## InGaZnO$_4$ (amorphous, quench rate = 270 K/ps), O atom (bonded to 3 In and 1 Zn; 3.67 Å from the defect) at interstitial H (charge -1; as H on metal; nearest metals Zn at 1.7 Å, In at 1.8 Å, Zn at 2.9 Å, Ga at 3.2 Å and In at 3.4 Å)
DFT (r2SCAN) results
remark: such values missed their lab check; a learned potential made the glass; usually not the lowest form at this charge; includes a lasting rearrangement of the glass
C_Q (e²qQ/h) of ¹⁷O: -1.82 MHz
quadrupolar asymmetry: 0.38